Computed values

crystal	symmetry	case	functional	result
Y4N2Te3	Pnnm	-	r²SCAN	bulk elastic modulus 65 GPa
Li2FeO3	C2/m	-	r²SCAN+U	cell volume per atom 8.5 Å3/atom
Pd7B4	C2/c	(31-1) surface	r²SCAN	surface energy σ 1.43 J/m^2
Zn2As2O7	C2/c	-	QSGW with the vertex	vertex-corrected QSGW band gap 6.09 eV; minimum vertical gap Eg,dir at the vertex-corrected QSGW level 6.09 eV